DFT results

Compound; System; Theory; Remark; Result
Hf-N scission by HCl at an oxidized Hf nitride surface (aqueous, cluster model Hf(OH)3-NHHf(OH)3); 3 additional explicit water molecules, 1 M preassociated etchant, incoming ligand binds to the metal first; ωB97M-V/SMD//B3LYP-D4; "this method missed its lab check; the change with temperature is unreliable; the metal has fewer neighbors than in many solids, so may react far more easily than its film; the metal may hold too few waters; ωB97M-V's barriers on metals are below measured ones; forms with a further bridge, which can be much lower, were left out"; "activation free energy at 80 °C (largest rise from the reactants or any earlier minimum) 63.9 kJ mol⁻¹; log10 of the reaction rate per bond in 1/s from the Eyring equation at 80 °C with the preassociated etchant complex at 1 M 3.4"
Si–H bond oxidation in Si(OH)F2-H by aqueous H2O2; explicit solvation by 3 extra waters, 1 molar etchant, oxidation in more than one elementary step; ωB97M-V/SMD//B3LYP-D4; "this method missed its lab check; the change with temperature is unreliable"; "activation free energy at 80 °C (largest rise from the reactants or any earlier minimum) 105.5 kJ mol⁻¹; log₁₀(k_TST/s⁻¹) per bond (80 °C, [etchant] = 1 M) -2.7"
In–O bond cleavage in In(OH)2(H2O)-OIn(OH)2(H2O) (In2O3 cluster model) by HO2⁻ in aqueous solution with the anion's O–O bond left intact; microsolvated by 3 extra waters, 1 mol/L etchant, metal binds the entering ligand first; ωB97M-V/SMD//B3LYP-D4; "this method missed its lab check; the change with temperature is unreliable; the metal has fewer neighbors than in many solids, so may react far more easily than its film; the metal may hold too few waters; ωB97M-V's barriers on metals are below measured ones; forms with a further bridge, which can be much lower, were left out"; "activation free energy at 80 °C (largest rise from the reactants or any earlier minimum) 40.9 kJ mol⁻¹; log₁₀(k_TST/s⁻¹) per bond (80 °C, [etchant] = 1 M) 6.8"
reaction in which Cl2 in water oxidizes the gallium–phosphorus bond of the GaP model cluster Ga(OH)2(H2O)-PH2; explicit solvation by 3 extra waters, 1 molar etchant, oxidation in more than one elementary step; ωB97M-V/SMD//B3LYP-D4; "this method missed its lab check; the change with temperature is unreliable; rough, as its top isn't a saddle; the metal has fewer neighbors than in many solids, so may react far more easily than its film; the metal may hold too few waters; ωB97M-V's barriers on metals are below measured ones"; "activation free energy at 80 °C (largest rise from the reactants or any earlier minimum) 17.4 kJ mol⁻¹; log₁₀(k_TST/s⁻¹) per bond (80 °C, [etchant] = 1 M) 10.3"
the aqueous cleavage of the In-O bond of In(OH)F(H2O)-OIn(OH)2(H2O) (a cluster model of In2O3) by H3PO4; 3 further explicit waters, etchant at 1 mol/L, a path on which the metal first binds the new group; ωB97M-V/SMD//B3LYP-D4; "this method missed its lab check; the change with temperature is unreliable; the metal has fewer neighbors than in many solids, so may react far more easily than its film; the metal may hold too few waters; ωB97M-V's barriers on metals are below measured ones; forms with a further bridge, which can be much lower, were left out"; "activation free energy at 80 °C (largest rise from the reactants or any earlier minimum) 47.8 kJ mol⁻¹; log₁₀(k_TST/s⁻¹) per bond (80 °C, [etchant] = 1 M) 5.8; activation free energy at 160 °C (largest rise from the reactants or any earlier minimum) 49.3 kJ mol⁻¹; log₁₀(k_TST/s⁻¹) per bond (160 °C, [etchant] = 1 M) 7.0"
oxidation of the Si–H bond in the SiGeSn cluster model Si(SiH3)(SnH3)(OH)–H by HO2⁻ in water; explicit solvation by 3 extra waters, 1 molar etchant, oxidation in more than one elementary step; ωB97M-V/SMD//B3LYP-D4; "this method missed its lab check; the change with temperature is unreliable; probably too high, as this functional overestimates saddles with a long O-O bond"; "activation free energy at 80 °C (largest rise from the reactants or any earlier minimum) 73.1 kJ mol⁻¹; log₁₀(k_TST/s⁻¹) per bond (80 °C, [etchant] = 1 M) 2.1"
the aqueous cleavage of the B-O bond of [B(OH)2F-OSiH3]⁻ (a cluster model of borosilicate glass) by water (helped by H3PO4); 3 further explicit waters, etchant at 1 mol/L, dissociative path; ωB97M-V/SMD//B3LYP-D4; "this method missed its lab check; the change with temperature is unreliable"; "activation free energy at 80 °C (largest rise from the reactants or any earlier minimum) 36.0 kJ mol⁻¹; log₁₀(k_TST/s⁻¹) per bond (80 °C, [etchant] = 1 M) 7.5; activation free energy at 160 °C (largest rise from the reactants or any earlier minimum) 51.8 kJ mol⁻¹; log₁₀(k_TST/s⁻¹) per bond (160 °C, [etchant] = 1 M) 6.7"
reaction of HCl with YF2(H2O)–OY(OH)2(H2O) (model compound for Y2O3) that cleaves the Y–O linkage in aqueous solution; 3 additional explicit water molecules, 1 M preassociated etchant, incoming ligand binds to the metal first; ωB97M-V/SMD//B3LYP-D4; "this method missed its lab check; the change with temperature is unreliable; rough, as its top isn't a saddle; the metal has fewer neighbors than in many solids, so may react far more easily than its film; the metal may hold too few waters; ωB97M-V's barriers on metals are below measured ones; forms with a further bridge, which can be much lower, were left out"; "activation free energy at 80 °C (largest rise from the reactants or any earlier minimum) 48.5 kJ mol⁻¹; log10 of the reaction rate per bond in 1/s from the Eyring equation at 80 °C with the preassociated etchant complex at 1 M 5.7"
reaction in which H2O2 in water oxidizes the germanium–silicon bond of the SiGe model cluster GeF3-SiH3; explicit solvation by 3 extra waters, 1 molar etchant, oxidation in more than one elementary step; ωB97M-V/SMD//B3LYP-D4; "this method missed its lab check; the change with temperature is unreliable; another path, with a much lower barrier, may be taken instead; ωB97M-V's barriers for Ge and SiGe are far above those from measured etch rates"; "activation free energy at 80 °C (largest rise from the reactants or any earlier minimum) 66.3 kJ mol⁻¹; log₁₀(k_TST/s⁻¹) per bond (80 °C, [etchant] = 1 M) 3.1"
reaction of HF with Sn(OH)3–OSn(OH)3 (model compound for SnO2) that cleaves the Sn–O linkage in aqueous solution; microsolvated by 3 extra waters, 1 mol/L etchant, metal binds the entering ligand first; ωB97M-V/SMD//B3LYP-D4; "this method missed its lab check; the change with temperature is unreliable; the metal has fewer neighbors than in many solids, so may react far more easily than its film; the metal may hold too few waters; ωB97M-V's barriers on metals are below measured ones; forms with a further bridge, which can be much lower, were left out"; "activation free energy at 80 °C (largest rise from the reactants or any earlier minimum) 49.8 kJ mol⁻¹; log₁₀(k_TST/s⁻¹) per bond (80 °C, [etchant] = 1 M) 5.5"
aqueous In-N scission with OH⁻ as the etching species (InCl2(H2O)-NH2 cluster for InN); 3 extra explicit H2O, [etchant] = 1 M, hydrolysis pathway; ωB97M-V/SMD//B3LYP-D4; "this method missed its lab check; the change with temperature is unreliable; the metal has fewer neighbors than in many solids, so may react far more easily than its film; the metal may hold too few waters; ωB97M-V's barriers on metals are below measured ones"; "activation free energy at 80 °C (largest rise from the reactants or any earlier minimum) 41.7 kJ mol⁻¹; log₁₀(k_TST/s⁻¹) per bond (80 °C, [etchant] = 1 M) 6.7"
the aqueous cleavage of the Si-O bond of Si(OH)3-OTi(OH)3 (a cluster model of a silicate of Ti) by HF; 3 further explicit waters, etchant at 1 mol/L, associative path; ωB97M-V/SMD//B3LYP-D4; "this method missed its lab check; the change with temperature is unreliable; the metal has fewer neighbors than in many solids, so may react far more easily than its film; the metal may hold too few waters; forms with a further bridge, which can be much lower, were left out"; "activation free energy at 80 °C (largest rise from the reactants or any earlier minimum) 60.9 kJ mol⁻¹; log₁₀(k_TST/s⁻¹) per bond (80 °C, [etchant] = 1 M) 3.9"
reaction of HF with Ga(OH)2(H2O)–NH2 (model compound for GaN) that cleaves the Ga–N linkage in aqueous solution; microsolvated by 3 extra waters, 1 mol/L etchant, metal binds the entering ligand first; ωB97M-V/SMD//B3LYP-D4; "this method missed its lab check; the change with temperature is unreliable; the metal has fewer neighbors than in many solids, so may react far more easily than its film; the metal may hold too few waters; ωB97M-V's barriers on metals are below measured ones"; "activation free energy at 80 °C (largest rise from the reactants or any earlier minimum) 42.3 kJ mol⁻¹; log₁₀(k_TST/s⁻¹) per bond (80 °C, [etchant] = 1 M) 6.6"
aqueous cleavage of the Si-C bond of Si(OH)3-CH2SiH3 (a cluster model of SiC or SiCO) by water (helped by NH3); 3 additional explicit H₂O, etchant at 1 mol L⁻¹, associative reaction path; ωB97M-V/SMD//B3LYP-D4; "this method missed its lab check; the change with temperature is unreliable"; "activation free energy at 80 °C (largest rise from the reactants or any earlier minimum) 145.9 kJ mol⁻¹; log₁₀(k_TST/s⁻¹) per bond (80 °C, [etchant] = 1 M) -8.7"
the aqueous cleavage of the Si-N bond of Si(NH2)2F-NHSiH3 (a cluster model of silicon nitride) by water; 2 further explicit waters, in pure water, associative path; ωB97M-V/SMD//B3LYP-D4; "this method missed its lab check; the change with temperature is unreliable; ωB97M-V's Si-N barriers are far below those from measured etch rates"; "activation free energy at 80 °C (largest rise from the reactants or any earlier minimum) 79.1 kJ mol⁻¹; per-bond log10 TST rate (rate in s⁻¹) in water alone at T = 80 °C 1.2; activation free energy at 160 °C (largest rise from the reactants or any earlier minimum) 96.0 kJ mol⁻¹; per-bond log10 TST rate (rate in s⁻¹) in water alone at T = 160 °C 1.4"
Al-O cleavage reaction in the wet etch of Al silicate by aqueous H2PO4⁻ (model cluster Al(OH)2(H2O)-OSi(OH)3); microsolvated by 3 extra waters, 1 mol/L etchant, metal binds the entering ligand first; ωB97M-V/SMD//B3LYP-D4; "this method missed its lab check; the change with temperature is unreliable; the metal has fewer neighbors than in many solids, so may react far more easily than its film; the metal may hold too few waters; ωB97M-V's barriers on metals are below measured ones; forms with a further bridge, which can be much lower, were left out"; "activation free energy at 80 °C (largest rise from the reactants or any earlier minimum) 43.8 kJ mol⁻¹; log₁₀(k_TST/s⁻¹) per bond (80 °C, [etchant] = 1 M) 6.4; activation free energy at 160 °C (largest rise from the reactants or any earlier minimum) 44.8 kJ mol⁻¹; log₁₀(k_TST/s⁻¹) per bond (160 °C, [etchant] = 1 M) 7.6"